Calculated properties

Q: What does DFT (PBEsol) give for interstitial C at the (211) twin boundary in θ-CuAl2 (one solute atom per 0.74 nm²) (remark: not checked against measurements)?
A: The lowest segregation energy relative to an interstitial site in bulk CuAl2 (negative = favored) is -0.31 eV.